DFT results

Compound & Method & Remark & Result \\
\hline
the reaction cyclo[CH(SiH)CHCHCHCH]* → cyclo[CH(Si)CHCHCHCH]* + H* on Si-terminated NiSi2(111) & rev-vdW-DF2 & - & transition-state Si–H bond length for the bond being broken 2.00 Å; magnitude of the imaginary frequency at the transition state in the rigid-slab approximation 867 cm⁻¹; net charge on the adsorbate at the saddle point (Bader partitioning) -1.08 e; ZPE(TS) − ZPE(reactant state) -0.10 eV \\
decomposition of the SiH adsorbate to H and Si adatoms on nickel (111) & rev-vdW-DF2 & the saddle is mainly another motion than the bond's breaking & transition-state Si–H bond length for the bond being broken 1.54 Å; magnitude of the imaginary frequency at the transition state in the rigid-slab approximation 628 cm⁻¹; net charge on the adsorbate at the saddle point (Bader partitioning) 0.40 e; ZPE(TS) − ZPE(reactant state) -0.05 eV \\
splitting of adsorbed SiH2I2 into adsorbed SiHI2 and one hydrogen adatom on the silicon-terminated (210) face of HfSi (axis lengths b < c < a) & rev-vdW-DF2 & it probably has a faster way to split & transition-state Si–H bond length for the bond being broken 2.03 Å; magnitude of the imaginary frequency at the transition state in the rigid-slab approximation 571 cm⁻¹; net charge on the adsorbate at the saddle point (Bader partitioning) -0.98 e; ZPE(TS) − ZPE(reactant state) -0.06 eV \\
SiH3(a) → SiH2(a) + H(a) on the Si-terminated (110) face of Mo3Si & rev-vdW-DF2 & - & transition-state Si–H bond length for the bond being broken 2.32 Å; magnitude of the imaginary frequency at the transition state in the rigid-slab approximation 436 cm⁻¹; net charge on the adsorbate at the saddle point (Bader partitioning) -0.40 e; ZPE(TS) − ZPE(reactant state) -0.06 eV \\
H loss from SiHN(CH3)2* to give SiN(CH3)2* and H* on the Si-terminated (10-11) facet of hexagonal-phase MoSi2 & rev-vdW-DF2 & - & transition-state Si–H bond length for the bond being broken 1.92 Å; magnitude of the imaginary frequency at the transition state in the rigid-slab approximation 695 cm⁻¹; net charge on the adsorbate at the saddle point (Bader partitioning) -0.72 e; ZPE(TS) − ZPE(reactant state) -0.10 eV \\
dissociation of adsorbed SiHF into SiF* and H* on Si-terminated t-WSi2(112) (tetragonal) & rev-vdW-DF2 & the barrier may be too low, as DFT didn't follow the whole path & transition-state Si–H bond length for the bond being broken 1.99 Å; magnitude of the imaginary frequency at the transition state in the rigid-slab approximation 368 cm⁻¹; net charge on the adsorbate at the saddle point (Bader partitioning) -0.32 e; ZPE(TS) − ZPE(reactant state) -0.05 eV \\
the reaction Si3H8* → SiH3SiH2SiH2* + H* on Sc/Si-terminated ScSi(010) (axes c < a < b) & rev-vdW-DF2 & it probably has a faster way to split & transition-state Si–H bond length for the bond being broken 2.19 Å; magnitude of the imaginary frequency at the transition state in the rigid-slab approximation 206 cm⁻¹; net charge on the adsorbate at the saddle point (Bader partitioning) -1.94 e; ZPE(TS) − ZPE(reactant state) -0.07 eV \\
the reaction SiH2F* → SiHF* + H* on Mo(321) & rev-vdW-DF2 & - & transition-state Si–H bond length for the bond being broken 2.02 Å; magnitude of the imaginary frequency at the transition state in the rigid-slab approximation 565 cm⁻¹; net charge on the adsorbate at the saddle point (Bader partitioning) -0.74 e; ZPE(TS) − ZPE(reactant state) -0.07 eV \\
reaction Si2H6* + Cl* → SiH3SiH2* + HCl* on the Co/Si-terminated CoSi(100) surface & rev-vdW-DF2 & - & transition-state Si–H bond length for the bond being broken 2.07 Å; forming H-Cl bond distance at the TS 1.51 Å; magnitude of the imaginary frequency at the transition state in the rigid-slab approximation 526 cm⁻¹; net charge on the adsorbate at the saddle point (Bader partitioning) -0.21 e; ZPE(TS) − ZPE(reactant state) -0.12 eV \\
SiH2* dissociation to SiH* + H* at the (10-15) surface of ruthenium & rev-vdW-DF2 & - & transition-state Si–H bond length for the bond being broken 1.95 Å; magnitude of the imaginary frequency at the transition state in the rigid-slab approximation 236 cm⁻¹; net charge on the adsorbate at the saddle point (Bader partitioning) 0.22 e; ZPE(TS) − ZPE(reactant state) 0.00 eV \\
SiHCH3* dissociation to SiCH3* + H* at the (110) surface of tungsten & rev-vdW-DF2 & - & transition-state Si–H bond length for the bond being broken 1.98 Å; magnitude of the imaginary frequency at the transition state in the rigid-slab approximation 439 cm⁻¹; net charge on the adsorbate at the saddle point (Bader partitioning) -0.38 e; ZPE(TS) − ZPE(reactant state) -0.05 eV \\
SiHCH3(a) → SiCH3(a) + H(a) on the (110) face of CsCl-prototype RuSi terminated by both Ru and Si & rev-vdW-DF2 & - & transition-state Si–H bond length for the bond being broken 3.44 Å; magnitude of the imaginary frequency at the transition state in the rigid-slab approximation 490 cm⁻¹; net charge on the adsorbate at the saddle point (Bader partitioning) 0.42 e; ZPE(TS) − ZPE(reactant state) -0.08 eV \\
*SiH2N(C(CH3)(NCH3))(CH3) → *SiHN(C(CH3)(NCH3))(CH3) + *H over Ir(111) & rev-vdW-DF2 & the saddle is mainly another motion than the bond's breaking & transition-state Si–H bond length for the bond being broken 1.53 Å; magnitude of the imaginary frequency at the transition state in the rigid-slab approximation 119 cm⁻¹; net charge on the adsorbate at the saddle point (Bader partitioning) 0.27 e; ZPE(TS) − ZPE(reactant state) -0.04 eV \\
the reaction SiH2N(CH3)2* → SiHN(CH3)2* + H* on Si-terminated C54-TiSi2(111) & rev-vdW-DF2 & - & transition-state Si–H bond length for the bond being broken 2.02 Å; magnitude of the imaginary frequency at the transition state in the rigid-slab approximation 640 cm⁻¹; net charge on the adsorbate at the saddle point (Bader partitioning) -0.60 e; ZPE(TS) − ZPE(reactant state) -0.10 eV \\
reaction cyclo[CH(SiH2)CHCHCHCH]* → cyclo[CH(SiH)CHCHCHCH]* + H* on Si-terminated TiSi(210) (axes b < c < a) & rev-vdW-DF2 & - & transition-state Si–H bond length for the bond being broken 2.12 Å; magnitude of the imaginary frequency at the transition state in the rigid-slab approximation 791 cm⁻¹; net charge on the adsorbate at the saddle point (Bader partitioning) -0.68 e; ZPE(TS) − ZPE(reactant state) -0.11 eV \\
SiHCH3* → SiCH3* + H* on Co/Si-terminated CoSi2(110) & rev-vdW-DF2 & - & transition-state Si–H bond length for the bond being broken 2.31 Å; magnitude of the imaginary frequency at the transition state in the rigid-slab approximation 342 cm⁻¹; net charge on the adsorbate at the saddle point (Bader partitioning) 0.26 e; ZPE(TS) − ZPE(reactant state) -0.04 eV \\
SiHCH3* dissociation to SiCH3* + H* at the (0001) surface of cobalt & rev-vdW-DF2 & - & transition-state Si–H bond length for the bond being broken 1.97 Å; magnitude of the imaginary frequency at the transition state in the rigid-slab approximation 207 cm⁻¹; net charge on the adsorbate at the saddle point (Bader partitioning) 0.35 e; ZPE(TS) − ZPE(reactant state) -0.02 eV \\
SiHN(C(CH3)(NCH(CH3)2))(CH(CH3)2)* → SiN(C(CH3)(NCH(CH3)2))(CH(CH3)2)* + H* on the Ni-terminated δ-Ni2Si(100) surface (axes b < a < c) & rev-vdW-DF2 & the surface itself rearranges & transition-state Si–H bond length for the bond being broken 2.75 Å; magnitude of the imaginary frequency at the transition state in the rigid-slab approximation 243 cm⁻¹; net charge on the adsorbate at the saddle point (Bader partitioning) 0.12 e; ZPE(TS) − ZPE(reactant state) -0.06 eV \\
reaction SiHCl* → SiCl* + H* on Si-terminated ZrSi2(021) (axes c < a < b) & rev-vdW-DF2 & the barrier may be too low, as DFT didn't follow the whole path & transition-state Si–H bond length for the bond being broken 1.81 Å; magnitude of the imaginary frequency at the transition state in the rigid-slab approximation 143 cm⁻¹; net charge on the adsorbate at the saddle point (Bader partitioning) -0.52 e; ZPE(TS) − ZPE(reactant state) -0.09 eV \\
SiH2N(CH3)2(a) → SiHN(CH3)2(a) + H(a) on the Si-terminated (10-12) face of TaSi2 & rev-vdW-DF2 & - & transition-state Si–H bond length for the bond being broken 2.18 Å; magnitude of the imaginary frequency at the transition state in the rigid-slab approximation 693 cm⁻¹; net charge on the adsorbate at the saddle point (Bader partitioning) -0.78 e; ZPE(TS) − ZPE(reactant state) -0.10 eV \\
SiH* → H* + Si* on Ni/Si-terminated NiSi(111) & rev-vdW-DF2 & - & transition-state Si–H bond length for the bond being broken 2.02 Å; magnitude of the imaginary frequency at the transition state in the rigid-slab approximation 418 cm⁻¹; net charge on the adsorbate at the saddle point (Bader partitioning) -0.47 e; ZPE(TS) − ZPE(reactant state) -0.06 eV \\
the reaction SiH2CH3* → SiHCH3* + H* on Si-terminated NbSi2(10-12) & rev-vdW-DF2 & further bonds break past the saddle & transition-state Si–H bond length for the bond being broken 2.02 Å; magnitude of the imaginary frequency at the transition state in the rigid-slab approximation 406 cm⁻¹; net charge on the adsorbate at the saddle point (Bader partitioning) -0.52 e; ZPE(TS) − ZPE(reactant state) -0.06 eV \\
Rh(211): SiH2OC(CH3)(CHC(CH3)(O))* -> SiHOC(CH3)(CHC(CH3)(O))* + H* & rev-vdW-DF2 & - & transition-state Si–H bond length for the bond being broken 2.10 Å; magnitude of the imaginary frequency at the transition state in the rigid-slab approximation 210 cm⁻¹; net charge on the adsorbate at the saddle point (Bader partitioning) 0.14 e \\
surface reaction cyclo[CH(SiH3)CHCHCHCH](ads) → cyclo[CH(SiH2)CHCHCHCH](ads) + H(ads) on MnP-type RhSi(011) (Si termination, b < a < c setting) & rev-vdW-DF2 & the barrier may be too low, as DFT didn't follow the whole path; it probably has a faster way to split & transition-state Si–H bond length for the bond being broken 2.01 Å; magnitude of the imaginary frequency at the transition state in the rigid-slab approximation 443 cm⁻¹; net charge on the adsorbate at the saddle point (Bader partitioning) -1.05 e; ZPE(TS) − ZPE(reactant state) -0.04 eV \\
the reaction SiH4* + F* → SiH3* + HF* on Si-terminated IrSi(011) (axes b < a < c) & rev-vdW-DF2 & - & transition-state Si–H bond length for the bond being broken 1.95 Å; forming H-F bond distance at the TS 1.24 Å; magnitude of the imaginary frequency at the transition state in the rigid-slab approximation 1207 cm⁻¹; net charge on the adsorbate at the saddle point (Bader partitioning) -0.45 e; ZPE(TS) − ZPE(reactant state) -0.11 eV \\
SiH2CH3(a) → SiHCH3(a) + H(a) on the Si-terminated (110) face of Mo5Si3 & rev-vdW-DF2 & the barrier may be too low, as DFT didn't follow the whole path & transition-state Si–H bond length for the bond being broken 1.83 Å; magnitude of the imaginary frequency at the transition state in the rigid-slab approximation 97 cm⁻¹; net charge on the adsorbate at the saddle point (Bader partitioning) -0.07 e; ZPE(TS) − ZPE(reactant state) -0.06 eV \\
reaction SiHCl(a) → SiCl(a) + H(a) on PtSi(011), Si termination, b < a < c axis convention & rev-vdW-DF2 & - & transition-state Si–H bond length for the bond being broken 1.96 Å; magnitude of the imaginary frequency at the transition state in the rigid-slab approximation 570 cm⁻¹; net charge on the adsorbate at the saddle point (Bader partitioning) -0.14 e; ZPE(TS) − ZPE(reactant state) -0.08 eV \\
the reaction SiH2I* → SiHI* + H* on Cu(111) & rev-vdW-DF2 & - & transition-state Si–H bond length for the bond being broken 2.10 Å; magnitude of the imaginary frequency at the transition state in the rigid-slab approximation 508 cm⁻¹; net charge on the adsorbate at the saddle point (Bader partitioning) -0.09 e; ZPE(TS) − ZPE(reactant state) -0.07 eV \\